First-principles data

| crystal | symmetry | theory | volume per atom [Å^3/atom] |
|---|---|---|---|
| Pb4CdTe5 | Immm, orthorhombic | MACE-MPA-0 (machine-learned potential) | 34.0 |
| BaSr2Mg2As4 | C2/m | PBEsol | 27.0 |
| ordered Ga0.8Al0.2P0.8As0.2 | I-4m2, tetragonal | HSE06 | 20.9 |
| InGa2B2P5 | R3m, rhombohedral | HSE06 | 17.7 |